Simulation summary

According to r²SCAN, the 197Au Mössbauer spectrum of Fe2NiAu (P4/mmm) has a Mössbauer quadrupole splitting of gold of -0.54 mm/s, a principal EFG component V_zz at the Au site of -5.04 ×10²¹ V/m² and an Au quadrupolar asymmetry parameter η_Q of 0.00.

At the r²SCAN level, the 193Ir Mössbauer spectrum of HfIrPt2 (No. 123) shows a Mössbauer quadrupole splitting of iridium of -0.81 mm/s, a principal EFG component V_zz at the Ir site of -5.26 ×10²¹ V/m² and an Ir quadrupolar asymmetry parameter η_Q of 0.00.

At the r²SCAN level, the 197Au Mössbauer spectrum of Sr2RhAuIn4 (No. 38) shows a Mössbauer quadrupole splitting of gold of 1.39 mm/s, a principal EFG component V_zz at the Au site of 12.5 ×10²¹ V/m² and an Au quadrupolar asymmetry parameter η_Q of 0.58.

According to r²SCAN, the 197Au Mössbauer spectrum of Ti4AgAu (No. 123) has a Mössbauer quadrupole splitting of gold of -1.79 mm/s, a principal EFG component V_zz at the Au site of -16.8 ×10²¹ V/m² and an Au quadrupolar asymmetry parameter η_Q of 0.00.

According to r²SCAN, the 193Ir Mössbauer spectrum of Ta4NiIr (I422) has a Mössbauer quadrupole splitting of iridium of -0.62 mm/s, a principal EFG component V_zz at the Ir site of -3.99 ×10²¹ V/m² and an Ir quadrupolar asymmetry parameter η_Q of 0.00.

At the r²SCAN level, the 197Au Mössbauer spectrum of Ba8RhAu2Sn (P2/m) shows a Mössbauer quadrupole splitting of gold of 0.67 mm/s, a principal EFG component V_zz at the Au site of 5.62 ×10²¹ V/m² and an Au quadrupolar asymmetry parameter η_Q of 0.90.

According to r²SCAN, the 193Ir Mössbauer spectrum of SrIr4Ge6 (I-42m) has a Mössbauer quadrupole splitting of iridium of 1.81 mm/s, a principal EFG component V_zz at the Ir site of 11.7 ×10²¹ V/m² and an Ir quadrupolar asymmetry parameter η_Q of 0.16.

According to r²SCAN, the 193Ir Mössbauer spectrum of VCoRuIr (Pmmm) has a Mössbauer quadrupole splitting of iridium of 1.48 mm/s, a principal EFG component V_zz at the Ir site of 9.24 ×10²¹ V/m² and an Ir quadrupolar asymmetry parameter η_Q of 0.50.

At the r2SCAN+rVV10 level, the 197Au Mössbauer spectrum of Cs2PdAuBr6 (I4/mmm) shows a Mössbauer quadrupole splitting of gold of 0.36 mm/s, a principal EFG component V_zz at the Au site of 3.35 ×10²¹ V/m² and an Au quadrupolar asymmetry parameter η_Q of 0.00.

At the r2SCAN+rVV10 level, the 197Au Mössbauer spectrum of Na2CuAuBr6 (No. 1) shows a Mössbauer quadrupole splitting of gold of -0.32 mm/s, a principal EFG component V_zz at the Au site of -2.71 ×10²¹ V/m² and an Au quadrupolar asymmetry parameter η_Q of 0.81.

At the r²SCAN level, the 197Au Mössbauer spectrum of LaAu2 (I41/amd) shows a Mössbauer quadrupole splitting of gold of 3.76 mm/s, a principal EFG component V_zz at the Au site of 30.8 ×10²¹ V/m² and an Au quadrupolar asymmetry parameter η_Q of 0.99.

At the r²SCAN level, the 193Ir Mössbauer spectrum of Y3Ir2PtIn2Sn (Amm2) shows a Mössbauer quadrupole splitting of iridium of 5.44 mm/s, a principal EFG component V_zz at the Ir site of 34.8 ×10²¹ V/m² and an Ir quadrupolar asymmetry parameter η_Q of 0.29.